Calculated properties

Within r²SCAN+D3(BJ), trigonal Sn₄S₂Se₅Te in P3m1 is found to have a crystallographic density Dx of 5.612 g/cm^3, an average nearest-neighbour interatomic distance of 2.694 Å, a lattice constant a of 3.812 Å, a c of 24.96 Å and an average nearest-neighbor distance at the 6-coordinate Sn site of 2.710 Å.

Ru2Ni3PtAl6 in P4/mmm was studied in r2SCAN, where its theoretical Eg equals 0.00 eV.

cubic SnCo₇ in Fm3̄m was studied in optB88-vdW+SOC, where its magnetic moment equals 1.23 μB per atom.

ScAuAl in P-62m (on the lattice of ScAuIn) was studied in HSE06, where its theoretical Eg equals 0.00 eV.

Within r2SCAN, ZrSi4C5 in P3m1 (remark: doubtful: the cell is unstable against strain in DFT) is found to have an elastic constant C11 of 364.1 GPa, an elastic constant C12 of 147.2 GPa, an elastic constant C13 of 68.14 GPa, an elastic constant C33 of 494.5 GPa and an elastic constant C44 of -933.5 GPa.

Within SevenNet-0 (machine-learned potential), monoclinic Sn₆Se₅Te in C2/m (2 GPa) is found to have an average volume per atom of 27.5 Å³/atom.

trigonal Al₅YB₂N₈ in P3m1 was studied in WC (remark: doubtful: it includes the strain energy of another functional's geometry), where its formation energy per atom equals -1.29 eV per atom.

monoclinic As₄Se₅ in P2₁/m (lattice parameters set to As₄S₅ values) was studied in HSE12s, where its theoretical lowest direct bandgap equals 2.153 eV.